Formula; Theory; ΔE(strain + steric) [eV per dimer]; Ionization potential [eV]
HO–Si(O)–Si–F dimers; GGA-PBE; 0.91; 5.65